compound & space group & system & method & remark & result \\
\hline
Si dangling bond with mixed back-bonding (two C, one N) near nitrided-SiO$_{2}$-covered 4H-SiC(11$\bar{2}$0) & - & 0.7 Å into the 4H-SiC from interface 1, Fermi level at the VBM of 4H-SiC, against H2 molecules & HISS & one site in one model; not checked against measurements & formation energy of the charge state +1 defect from the hydrogen-passivated site 0.11 eV; formation energy of the charge state 0 defect from the hydrogen-passivated site 1.75 eV; formation energy of the charge state -1 defect from the hydrogen-passivated site 4.97 eV \\
reactant complex of the gas-phase reaction HfCpCl3 + Si(NH2)4 → Hf(NH2)Cl3 + Si(NH2)3(cyclo[CHCHCHCHCH]) & - & singlet; second reactant: a molecular model of an amino group; surface modeled: silicon nitride & ωB97M-V//ωB97X-D3(BJ) & not checked against measurements & enthalpy minus the summed enthalpies of the isolated reactants, all at 298 K -73.3 kJ mol⁻¹ \\
wz-GaN with a cation-site Lu concentration of 16.7% & - & (0001) film, -2% epitaxial strain, one Ga$_{40}$Lu$_{8}$N$_{48}$ SQS supercell & r2SCAN+rVV10 & not checked against measurements & electromechanical coupling coefficient k_t² 1.9 % \\
monoclinic IGZO (InGaZnO$_{4}$) & No. 10 & Zn$_{In}$ defect, Ga and Zn ordered in rows, charge +1, spin 1, on the In site with 6 O at a mean 2.19 Å, about Cs symmetry & HSE06 & - & integrated spin density summed over all Ga sites -0.01 electrons; integrated spin density summed over all In sites -0.03 electrons; integrated spin density summed over all O sites 1.93 electrons; integrated spin density summed over all Zn sites 0.12 electrons \\
YPd2O4 & I41/a & r2SCAN structure & HSE06 & - & average Fermi velocity 6.37 ×10⁵ m/s \\
gaseous SiH(OH)3 & - & name: trihydroxysilane & ωB97X-D3(BJ) & - & zero-point energy E$_{ZP}$ 1.414 eV; harmonic wavenumber of the lowest-frequency vibration 177 cm^-1; maximum harmonic wavenumber ν̃_max 3932 cm^-1 \\
clean molybdenum (110) surface & - & reaction Mo(PhEt)2 → C16H19Mo* + H* (by C-H scission; Mo(PhEt)2 = bis(ethylbenzene)molybdenum) at a full inhibitor layer of aniline (bound by aniline → C6H6N* + ½ H2; 2.6 per nm²), slab cell with a surface area of 1.54 nm² & r2SCAN+rVV10 & not checked against measurements; a spectator ligand has slipped on or left its metal; a structure isn't fully relaxed; other bonds change too; the inhibitors move aside, over an unknown barrier & reaction energy to the adsorbed products, relative to the separated reactants -0.01 eV \\
gaseous TiCpF3⁻ & - & doublet, anion of: (cyclopentadienyl)trifluorotitanium & ωB97X-D3(BJ) & - & smallest F–Ti–F valence angle 97 °; largest F–Ti–F bond angle 116 ° \\
sapphire (alumina) & - & O$_{i}$–C$_{Al}$ center, charge +2, spin 1/2, about C1 symmetry, nucleus: O with 1 O at 1.40 Å and 1 C at 1.41 Å, part of the defect, 2.08 Å from the atom with the most spin & r2SCAN on HSE06 geometries & in a test radical the isotropic part was over 25% off the all-electron value & ¹⁷O hyperfine coupling (A$_{xx}$ + A$_{yy}$ + A$_{zz}$)/3 -155 MHz; ¹⁷O anisotropic HFCC A$_{aniso}$ (A∥ = A$_{iso}$ + 2A_aniso) -17.5 MHz \\
elementary step SiF* + H* → HF* + Si* on Mo$_{3}$Si(110) with Si termination & - & - & harmonic transition-state theory on r2SCAN+rVV10//rev-vdW-DF2 & the same calculation in rev-vdW-DF2 missed its lab check on barriers & log10 of the forward rate constant in s⁻¹ at 200 °C, per site at unit coverages -6.6; log10 of the forward rate constant in s⁻¹ at 300 °C, per site at unit coverages -3.1; log10 of the forward rate constant in s⁻¹ at 400 °C, per site at unit coverages -0.6; log10 of the reverse rate constant in s⁻¹ at 300 °C, per site at unit coverages 4.8 \\
the reaction Ru(EtCp)(dmpd)* + H* → Ru(EtCp)* + Hdmpd* on Ru(10-11) & - & Hdmpd: 2,4-dimethyl-1,3-pentadiene, dmpd: 2,4-dimethylpentadienyl & RPBE//rev-vdW-DF2 & this method puts whole depositions too far uphill & reaction energy for separately adsorbed reactants and products -2.71 eV \\
otherwise clean Si(001)-2×1, with one C atom just under the site & - & reaction SiH2Cl* → SiH2* + Cl* (decomposition of an adsorbed fragment; the group's Cl moves to a surface Si atom that is two bonds from its site, and its Si atom bonds to a surface Si atom that is two bonds from its site) at the two atoms of one dimer (Si-SiH2Cl and Si-Cl), 2.36 nm² cell & transition-state theory on HSE06-D3(BJ)//r2SCAN+rVV10 & r2SCAN+rVV10 missed its lab check on barriers; a state with two lone dangling bonds may have a lower, spin-polarized form; other bonds change too & base-10 logarithm of the barrier-crossing rate constant in s⁻¹ at 400 °C 6.4; base-10 logarithm of the barrier-crossing rate constant in s⁻¹ at 600 °C 7.9; base-10 logarithm of the barrier-crossing rate constant in s⁻¹ at 800 °C 8.9; base-10 logarithm of the barrier-crossing rate constant in s⁻¹ at 1000 °C 9.6 \\
bilayer of MoSSe (Se-Mo-S from the bottom) on MoSSe (S-Mo-Se from the bottom) with its upper layer shifted 5/6 of the cell's long diagonal from AbA AcA stacking & - & sites lettered from the bottom, anions in capitals, AbA BaB is at 1/3 & r2SCAN+rVV10 & not checked against measurements & energy difference ΔE with respect to the AbA BaB stacking order 48.41 meV per unit cell; vdW gap d$_{vdW}$ (atomic plane to atomic plane) 3.649 angstrom \\
orthorhombic Ru$_{2}$Si & No. 62 & - & RPBE & not checked against measurements & areal ballistic conductance for transport normal to the (111) plane 0.624 ×10¹⁵ S/m²; ⟨G/A⟩ in the ballistic limit, averaged over all plane normals 0.595 ×10¹⁵ S/m² \\
polar Pca2₁ phase of ZrO$_{2}$ with 6.25 cat.% Gd and 6.25 cat.% Ta & - & unstressed, one Zr$_{28}$Gd$_{2}$Ta$_{2}$O$_{64}$ SQS, uniform polarization inversion, polar → tetragonal → reversed polar & LDA & not checked against measurements & energy difference between the reversed and initial states at fixed dopant positions -4.0 meV per formula unit; spontaneous polarisation along c, taken as half the switched charge 55.6 μC cm⁻² \\
rock-salt yttrium monosulfide & No. 225 & - & HSE06 & not checked against measurements & areal ballistic conductance for transport normal to the (001) plane 0.702 ×10¹⁵ S/m²; areal ballistic conductance for transport normal to the (110) plane 0.757 ×10¹⁵ S/m²; areal ballistic conductance for transport normal to the (111) plane 0.777 ×10¹⁵ S/m²; ⟨G/A⟩ in the ballistic limit, averaged over all plane normals 0.747 ×10¹⁵ S/m² \\